1. InMgCa6 [I4/mmm, tetragonal]: r2SCAN real relative permittivity (n² − k²) at 633 nm -8.2, optical dielectric constant (imaginary part, 633 nm) 4.7
2. AuAgPd6 [P4/mmm, tetragonal]: r2SCAN real relative permittivity (n² − k²) at 633 nm -11, optical dielectric constant (imaginary part, 633 nm) 17
3. GaPtV [Cmmm, orthorhombic]: r2SCAN real relative permittivity (n² − k²) at 633 nm 6.0, optical dielectric constant (imaginary part, 633 nm) 19
4. Fe4MoNb [F-43m, cubic]: r2SCAN real relative permittivity (n² − k²) at 633 nm 3.9, optical dielectric constant (imaginary part, 633 nm) 33
5. Ga2InCdSr [I-4m2, tetragonal]: r2SCAN real relative permittivity (n² − k²) at 633 nm 6.9, optical dielectric constant (imaginary part, 633 nm) 27
6. PtPd3B [Immm, orthorhombic]: r2SCAN real relative permittivity (n² − k²) at 633 nm -8.9, optical dielectric constant (imaginary part, 633 nm) 17
7. AuTa2S6 [C2/m]: r²SCAN+rVV10 real relative permittivity (n² − k²) at 633 nm 9.2, optical dielectric constant (imaginary part, 633 nm) 3.9
8. AlRu5Zr4 [P4/mmm, tetragonal]: r2SCAN real relative permittivity (n² − k²) at 633 nm 9.3, optical dielectric constant (imaginary part, 633 nm) 20
9. YIr3Al2 [P6/mmm]: r2SCAN real relative permittivity (n² − k²) at 633 nm -4.4, optical dielectric constant (imaginary part, 633 nm) 15
10. AuPd2Mg3La3 [P-62m, hexagonal]: r2SCAN real relative permittivity (n² − k²) at 633 nm -10, optical dielectric constant (imaginary part, 633 nm) 15
11. TiTa3Nb3 [P21/m]: r2SCAN real relative permittivity (n² − k²) at 633 nm -3.8, optical dielectric constant (imaginary part, 633 nm) 10
12. Sc7Ir2Se2 [Imm2]: r2SCAN real relative permittivity (n² − k²) at 633 nm 1.6, optical dielectric constant (imaginary part, 633 nm) 13
13. Ag6ZnIn2 [P42/mnm]: r2SCAN real relative permittivity (n² − k²) at 633 nm -18, optical dielectric constant (imaginary part, 633 nm) 11
14. MgPdAuIn [F-43m]: r2SCAN real relative permittivity (n² − k²) at 633 nm -5.8, optical dielectric constant (imaginary part, 633 nm) 4.3
15. ZnAu6Sb [C2/m, monoclinic]: r2SCAN real relative permittivity (n² − k²) at 633 nm -15, optical dielectric constant (imaginary part, 633 nm) 18
16. CuZr2Ge2 [C2/m, monoclinic]: r2SCAN real relative permittivity (n² − k²) at 633 nm 6.6, optical dielectric constant (imaginary part, 633 nm) 20
17. InRh3Hf2 [P4/mmm, tetragonal]: r2SCAN real relative permittivity (n² − k²) at 633 nm 4.0, optical dielectric constant (imaginary part, 633 nm) 15
18. ZnAg2Sc3 [P4/mmm, tetragonal]: r2SCAN real relative permittivity (n² − k²) at 633 nm -2.2, optical dielectric constant (imaginary part, 633 nm) 9.3
19. Ni8Ge2P [Immm, orthorhombic]: r2SCAN real relative permittivity (n² − k²) at 633 nm -6.6, optical dielectric constant (imaginary part, 633 nm) 17
20. Mg2Au [Pnma]: r2SCAN real relative permittivity (n² − k²) at 633 nm -21, optical dielectric constant (imaginary part, 633 nm) 13
21. Bi2AuPd2 [C2/m, monoclinic]: r2SCAN real relative permittivity (n² − k²) at 633 nm -6.4, optical dielectric constant (imaginary part, 633 nm) 25
22. SrZn4Ga2 [Cmmm]: r2SCAN real relative permittivity (n² − k²) at 633 nm 2.2, optical dielectric constant (imaginary part, 633 nm) 25
23. In3Ag2NiMg3 [P-62m, hexagonal]: r2SCAN real relative permittivity (n² − k²) at 633 nm -7.2, optical dielectric constant (imaginary part, 633 nm) 33
24. Mg5In2Ga5 [C2/m]: r2SCAN real relative permittivity (n² − k²) at 633 nm -35, optical dielectric constant (imaginary part, 633 nm) 30